Computed values

(110)-oriented InAs with a clean surface, etch step *InBr + Br2(g) → *InBr-Br + Br (on 1 As), where Br is shared with In (Br2 splitting its Br-Br bond; once the site has reacted with 1 Br2), cell area 1.57 nm² by r²SCAN+rVV10 (remark: the saddle covers only a later part of the step) → zero-point vibrational energy correction to the reaction barrier from the path's starting geometry 0.00 eV, zero-point contribution to the energy of the transition state above the separated reactants 0.01 eV